Computed values

| compound | system | theory | remark | result |
|---|---|---|---|---|
| clean Cu(111) | reaction Al(iBu)3 → C12H26Al* + H* (by C-H scission; Al(iBu)3 = triisobutylaluminium) at a full inhibitor layer of aniline (bound by aniline → C6H6N* + ½ H2; 5.4 per nm²), less one molecule per cell,, 1.48 nm² supercell, gas pressure 10 Pa | transition-state theory on r²SCAN+rVV10 | not checked against measurements; with estimated vibrations | Arrhenius activation energy of the surface reaction starting from the adsorbed state at 250 °C 1.34 eV; lg(A/s⁻¹) for the forward reaction of the adsorbed reactant, T = 250 °C 13.3; decadic logarithm of the rate coefficient in s⁻¹ for reaction out of the adsorbed state at 250 °C 0.3; log10 of the reverse rate constant in s⁻¹ at 250 °C 6.3; log10 of the reactive sticking probability at 250 °C -13.8 |
| bare W(110) | HfCl4 adsorbed on a full inhibitor layer of phenol (bound by phenol → C6H5O* + ½ H2; 2.7 per nm²), less one molecule per cell,, 1.48 nm² cell, gas at 10 Pa | transition-state theory on rev-vdW-DF2//r²SCAN+rVV10 | not checked against measurements; with estimated vibrations | common logarithm of the fraction of sites occupied by the intact molecule at equilibrium at 250 °C, disregarding reactions 0.0 |
| amorphous Si3N4, surface groups: 4.3 NH2/nm² + 4.3 NH/nm² | reaction [C8H17O3P]H* + Hf(NMe2)4 → [C8H17O3P]Hf(NMe2)3* + HNMe2 (Hf(NMe2)4 = tetrakis(dimethylamido)hafnium) at a full inhibitor layer of octylphosphonic acid (bound by OctPO3H2 + NH2* → PC8H18O3* + NH3; 4.3 per nm²), 1.16 nm² supercell, gas pressure 10 Pa | transition-state theory on rev-vdW-DF2//r²SCAN+rVV10 | not checked against measurements; from a constrained structure, not a true saddle; its edge-sharing tetrahedra may be unusually reactive; one patch of a glass that a learned potential made; the final products' energy is unknown; the slab has a lower form; with estimated vibrations | log10 of the site-normalized net reaction rate in s⁻¹ at 150 °C, with competing channels neglected -54.9; log10 of the site-normalized net reaction rate in s⁻¹ at 250 °C, with competing channels neglected -45.7; log10 of the site-normalized net reaction rate in s⁻¹ at 350 °C, with competing channels neglected -39.4 |
| bare Ru(0001) | reaction RuO4 → RuO3* + O* at a full inhibitor layer of diethyl sulfide (bound by Et2S → C2H5S* + C2H5*; 2.5 per nm²), less one molecule per cell,, 1.57 nm² cell | rev-vdW-DF2//r²SCAN+rVV10 | not checked against measurements; from a constrained structure, not a true saddle; the inhibitors move aside, over an unknown barrier | apparent barrier (transition state vs. separated reactants) -4.19 eV; shift of the transition-state energy by the inhibitor, inhibited less uninhibited surface, each at its best site 0.34 eV |
| Si(100)-(2×1) with one Si–NH2 and one Si–H per dimer and all Si–NH2 sites along the same edge of the row | reaction Si-H* + Ru(EtCp)2 → Si-Ru(EtCp)* + EtCpH (Ru(EtCp)2 = bis(ethylcyclopentadienyl)ruthenium) at a full inhibitor layer of butanethiol (bound by BuSH + NH2* → C4H9S* + NH3; 3.4 per nm²), less one molecule per cell,, supercell area of 1.18 nm² | HSE06-D3(BJ)//r²SCAN+rVV10 | not checked against measurements | final-state energy with products adsorbed, relative to reactants at infinite separation 0.14 eV |
| TiN(100) (clean surface) | reaction C5HF6O2* + H2 → Hhfac + H* at a full inhibitor layer of hexafluoroacetylacetone (enol) (bound by Hhfac → C5HO2F6* + ½ H2; 2.8 per nm²), supercell area of 1.78 nm² | r²SCAN+rVV10 | this method missed its lab check on layers' densities and losses; its electronic state is in doubt; other bonds change too | overall reaction energy, separated reactants to separated products 2.77 eV |
| amorphous MoO3 with 4.1 OH per nm² (a model of molybdenum's native oxide) | reaction RuCp2 → C10H9Ru* + H* (by C-H scission, and then H2O leaves to the gas, taking the surface's OH with it; RuCp2 = bis(cyclopentadienyl)ruthenium), 1.46 nm² cell | rev-vdW-DF2//r²SCAN+rVV10 | r2SCAN+rVV10 missed its lab check on barriers; a lower path may exist; a spin crossing wasn't calculated; a structure isn't fully relaxed; from a constrained structure, not a true saddle; its electronic state is in doubt; one patch of a glass that a learned potential made; the path was followed in a higher electronic state | apparent barrier (transition state vs. separated reactants) 0.54 eV |
| disordered RuO2 adlayer on Ru(0001) with surface OH coverage of 3.8 per nm² (model of native RuOx on Ru) | reaction O-H* + Mo(NtBu)2(NMe2)2 → O-Mo(NtBu)(NHtBu)(NMe2)2* (Mo(NtBu)2(NMe2)2 = bis(tert-butylimido)bis(dimethylamido)molybdenum), 1.57 nm² supercell, gas pressure 10 Pa | transition-state theory on rev-vdW-DF2//r²SCAN+rVV10 | this method missed its lab check on sticking probabilities; a structure isn't fully relaxed; includes a change of the surface's moments; its electronic state is in doubt; one patch of a glass that a learned potential made; with estimated vibrations | decadic logarithm of the rate coefficient in s⁻¹ for reaction out of the adsorbed state at 250 °C 5.1 |
| model of the native oxide film on cobalt, wurtzite CoO(0001) with bridging OH at a surface density of 5.7 nm⁻² | bis(tert-butylimido)bis(dimethylamido)molybdenum adsorbed, supercell area of 1.40 nm² | transition-state theory on optB88-vdW//r²SCAN+rVV10 | not checked against measurements; this method nearly closes the oxide's gap | kB T² d ln k_des/dT for molecular desorption at 250 °C 1.70 eV; 150 °C rate constant for desorption as the intact molecule, as log10(k/s⁻¹) 2.9; 250 °C rate constant for desorption as the intact molecule, as log10(k/s⁻¹) 6.8; 350 °C rate constant for desorption as the intact molecule, as log10(k/s⁻¹) 9.4; 450 °C rate constant for desorption as the intact molecule, as log10(k/s⁻¹) 11.3 |
| OH-terminated amorphous HfO2 (6.7 OH nm⁻²) | HfCl4 adsorbed on a full inhibitor layer of CF3COOH (bound by CF3COOH + OH* → C2O2F3* + H2O; 4.2 per nm²), supercell area of 1.19 nm² | r²SCAN+rVV10 | one patch of a glass that a learned potential made | d_min(Cl_molecule–H_surface) 2.43 Å; height of the precursor's Hf relative to the undisturbed layer's topmost non-H atom 0.9 Å; q_Bader of the adsorbed molecule 0.06 e |
| clean Mo(110) | MoO2Cl2 adsorbed on a full inhibitor layer of 1-octanethiol (bound by OctSH → C8H17S* + ½ H2; 5.9 per nm²), less one molecule per cell,, supercell area of 1.54 nm² | transition-state theory on r²SCAN+rVV10 | not checked against measurements; it binds more strongly between the inhibitors; the adsorbed precursor has a lower state, perhaps behind a barrier; the reference layer relaxed to a lower form; with estimated vibrations | kB T² d ln k_des/dT for molecular desorption at 400 °C 0.66 eV; log₁₀ of the Arrhenius prefactor for desorption of the intact molecule, in s⁻¹, at 400 °C 16.4; 250 °C rate constant for desorption as the intact molecule, as log10(k/s⁻¹) 10.0; 400 °C rate constant for desorption as the intact molecule, as log10(k/s⁻¹) 11.5; 550 °C rate constant for desorption as the intact molecule, as log10(k/s⁻¹) 12.4 |
| OH-terminated amorphous Al2O3 (7.2 OH nm⁻²) | reaction O-H* + InCp → O-In* + CpH (InCp = (cyclopentadienyl)indium) at a full inhibitor layer of aniline (bound by aniline + OH* → C6H6N* + H2O; 4.5 per nm²), supercell area of 1.11 nm² | r²SCAN+rVV10 | one patch of a glass that a learned potential made; the slab has a lower form | QTAIM charge of the reacting O atom at the transition state -1.58 e; QTAIM charge of the reacting H atom at the transition state 0.48 e; QTAIM charge of the reacting In atom at the transition state 0.71 e; QTAIM charge of the reacting C atom at the transition state -0.30 e |